First-principles data

r2SCAN-D4//ωB97X-D3(BJ) gives the reaction MoClI(g) + e⁻ → MoI⁺(g) + Cl(g) + 2e⁻ (remark: not checked against measurements) a thermochemical onset at 0 K of 11.74 eV.

r2SCAN+rVV10 gives the reaction P-O + HF → P-F + H-O of one molecule with one P-O bond in phosphosilicate glass with one P to eight Si (modelled as Si32P4O74) (mean over 3 typical bonds) (remark: barely checked against measurements; the glass is a bond-switching model; probably about 0.2 eV too low, to judge by coupled cluster on molecules; the H passes by way of another atom; at some sites a higher saddle may lie on the way) an energy of the transition state with respect to the separated reactants (free molecule and glass) of 0.85 eV and an activation energy relative to the molecule's lowest-energy state next to the bond of 1.42 eV.

TASK gives N-decorated O vacancy near the interface of amorphous SiO2 on amorphous InGaZnO4 (interface model 2) (a-InGaZnO4 side of interface 1, d = 1.2 Å) (remark: one site in one model; shallow levels aren't counted) a stable charge state q at EF = EV (amorphous InGaZnO4) of 3 e and a q(EF = E_CBM), a-InGaZnO4 of -1 e.

HSE06 on r2SCAN geometries gives β-Ga2O3:Sb (C2/m) with [Sb] = 3.2×10²¹ cm⁻³ (8.33% of the Ga sites) (dopants: neutral and periodic, site neighbors: 6 O, lattice: undoped r2SCAN, site symmetry: m, SOC: off) (remark: not checked against measurements) an EV(doped) − EV(undoped) with the host cores aligned of -0.040 eV, an unfolded spectral weight of the valence band maximum of 85 % and a Sb character at the top of the valence band of 0.5 %.